Simulation summary

Compound; Case; Theory; Shortest bond length Ru-Ru [Å]; Longest bond length Ru-Ru [Å]; Bond length Ru-N (to the adsorbate) [Å]
clean Ru(0001) surface; "surface Ru atom (bonded to 9 Ru, and to N of the adsorbate; level with the adsorbate-free surface's top heavy atom) beside intact adsorbed imidazole, areal coverage of 0.99 per square nanometer"; r2SCAN+rVV10; 2.57; 2.77; 2.15